First-principles data

* Pb2CoSbO6 (Fm-3m): r2SCAN meta-GGA E_f -1.32 eV per atom